Simulation summary

| Formula | Space group | Case | Functional | Remark | Result |
|---|---|---|---|---|---|
| BiIn2SbTe6 | Pm, No. 6 | two-dimensional structure, 2L | r²SCAN+D3(BJ) | doubtful | ionization potential (IP) 4.78 eV |
| Rb3LaCl6 | R-3 | S substituting for Cl, 1 in 18 | DFT (r2SCAN) | - | theoretical widest DOS gap near the Fermi level E_F 2.962 eV; theoretical E_gap (HOMO-LUMO) 1.054 eV |
| TlHfS2F | P21/m | (100) surface, 15.0 Å film | DFT (PBEsol) | - | theoretical band gap E_g 1.25 eV |
| K2AgCoH6(11-20) surface | P-3m1, No. 164 | film 8.4 angstroms in thickness | optB88-vdW | doubtful: it includes the strain energy of another functional's geometry | surface formation energy 0.48 J/m^2 |
| Ir3Pt(100) surface | I4/mmm, No. 139 | film 7.7 angstroms in thickness | MS0 | - | density of states N(E) averaged over approximately E_F ± 0.2 eV 1.367 states/eV per atom |
| ScRhAu2 | I-4m2, No. 119 | substitutional palladium on the gold site (PdAu) (site 2 of 2), 1/16 substitution | hybrid DFT (HSE06) | - | substitution energy -0.24 eV |
| VCrMnSi | F-43m | (110) surface, 4.0 Å film | DFT (r2SCAN) | doubtful | vacuum work function 4.53 eV |
| Ti8Sn | I4/mmm, No. 139 | neutral interstitial carbon (C_i), 27-site supercell, μ_Sn at the Sn-rich limit | DFT (r2SCAN) | - | energy of formation -2.10 eV |
| YNb2Ru3(110) surface | P4/mmm, No. 123 | film 8.9 angstroms in thickness | MS1 | doubtful: it includes the strain energy of another functional's geometry | surface formation energy 2.00 J/m^2 |
| Hf2AsP | R-3m | W substituting for Hf, 1 in 32 | DFT (r2SCAN) | - | density of states N(E) averaged over approximately E_F ± 0.4 eV 0.379 states/eV per atom |
| Ga8N3As4Sb | P3m1, No. 156 | substitutional silicon on the arsenic site (SiAs) (site 2 of 4), 25% Si doping | MGGAC | - | density of states N(E) averaged over approximately E_F ± 0.4 eV 0.127 states/eV per atom |
| RbTl3La2In2O8 | C2/m, No. 12 | - | hybrid DFT (HSE06) | - | ρ 7.923 g/cm^3; average nearest-neighbor distance 2.432 angstrom; length of lattice vector a 12.16 angstrom; lattice parameter b 7.119 angstrom; length of lattice vector c 7.594 angstrom; lattice angle β of the conventional cell 121.7 degrees |
| ScNi2B2C | - | (100)-cut slab, thickness: approx. 8 Å, indexing: ordered cell, substitution: Cu for outermost Ni | hybrid DFT (HSE06) | - | density of states N(E) averaged over approximately E_F ± 0.2 eV 0.291 states/eV per atom; spin polarization around the Fermi energy 1.60 %; maximum local spin moment 0.201 Bohr magnetons |
| La2Zn2In(100) surface | P4/mbm, No. 127 | film 14.4 angstroms in thickness | DFT (PBEsol) | - | surface formation energy 1.04 J/m^2 |
| CuAl4 | R-3m | (0001) surface, 11.1 Å film | hybrid DFT (HSE06) | - | theoretical band gap E_g 0.00 eV |
| NbPtCu(11-20) surface | P-6m2, No. 187 | film 4.3 angstroms in thickness | hybrid DFT (HSE06) | - | density of states N(E) averaged over approximately E_F ± 0.2 eV 0.747 states/eV per atom |
| RuNi3Al4 | Cmmm, No. 65 | substitutional cobalt on the ruthenium site (CoRu), 1/4 substitution | hybrid DFT (HSE06) | - | density of states N(E) averaged over approximately E_F ± 0.4 eV 0.299 states/eV per atom |
| Pt2Sn3 | P63/mmc | Ge substituting for Pt, 25% Ge | DFT-LDA | - | density of states N(E) averaged over approximately E_F ± 0.4 eV 0.402 states/eV per atom |
| RbK2Ag3C6 | C2/m | - | DFT (r2SCAN) | - | atomic volume 24.9 Å^3/atom |
| Co3PtPd | R3m, No. 160 | neutral cobalt vacancy (VCo) (next to 9 Co and 3 Pd), 35-atom host supercell | DFT (PBEsol) | - | density of states N(E) averaged over approximately E_F ± 0.4 eV 1.096 states/eV per atom; spin polarization around the Fermi energy -63.46 %; cell spin magnetic moment 39.88 Bohr magnetons; maximum local spin moment 1.920 Bohr magnetons |
| SrCo2Sb2(100) surface | I4/mmm, No. 139 | film 8.6 angstroms in thickness | PBEsol+DMFT | - | maximum dynamically screened moment of a d shell in the paramagnetic state 1.154 Bohr magnetons; largest unscreened (instantaneous) d-shell local moment 1.637 Bohr magnetons; quasiparticle mass enhancement 2.590 |
| ScTiAg4 | P4/mmm | Pd substituting for Ag (next to 5 Ag, 4 Sc and 1 Ti), 1 in 16 | HISS | - | density of states N(E) averaged over approximately E_F ± 0.4 eV 0.294 states/eV per atom; spin polarization around the Fermi energy -4.38 %; cell spin magnetic moment 3.742 Bohr magnetons; maximum local spin moment 1.090 Bohr magnetons |
| MgCoO3(10-11) surface | R-3, No. 148 | film 8.1 angstroms in thickness | HISS | - | theoretical band gap E_g 3.34 eV |
| AlB2 | P6/mmm | Cr substituting for Al, 12.5% Cr | DFT-LDA | - | density of states N(E) averaged over approximately E_F ± 0.4 eV 0.203 states/eV per atom; spin polarization around the Fermi energy -1.02 % |